DFT results

At the r2SCAN+U with the gap of HSE06, with independent particles level, Na2CuFeO4 (space group P2/m) shows a k_film(248 nm) of 0.69 and a n (film, λ = 248 nm) of 1.84. At the r2SCAN with the gap of HSE06, with independent particles level, ZnCd₂MgTe₄ (space group I4̄, tetragonal) shows a k_film(248 nm) of 1.92 and a n (film, λ = 248 nm) of 3.09. According to r2SCAN, with independent particles, GaFe₄Mn (space group P1̄, triclinic) has a k_film(248 nm) of 2.10 and a n (film, λ = 248 nm) of 1.58. At the r2SCAN, with independent particles level, Y3Rh2Si3 (space group Cmcm) shows a k_film(248 nm) of 1.92 and a n (film, λ = 248 nm) of 2.09.